Calculated properties

r²SCAN on HSE06 geometries predicts that Mn on In's site in bixbyite In2O3 (space group Ia-3) (charge 0, spin 2, on the In site with 6 O at a mean 2.19 Å, about C2 symmetry, nucleus: In with 6 O at 2.16 to 2.24 Å, 3.75 Å from the atom with the most spin, mean of 2 alike) (remark: the isotropic part lacks core polarization) has an indium-115 isotropic HFC constant of 13.1 MHz and an axial hyperfine parameter b for indium-115 (with A∥ = a + 2b) of 0.55 MHz.

PBEsol on HSE06 geometries gives a vacancy of In in InGaZnO4 (space group P2/m) (Ga and Zn ordered in rows, charge 0, spin 1/2, on the In site with 6 O at a mean 2.19 Å, about C1 symmetry, nucleus: In with 6 O at 2.08 to 2.41 Å, 2.41 Å from the atom with the most spin) (remark: the state is in doubt; the isotropic part lacks core polarization) an indium-115 isotropic HFC constant of -28.8 MHz and an axial hyperfine parameter b for indium-115 (with A∥ = a + 2b) of -0.72 MHz.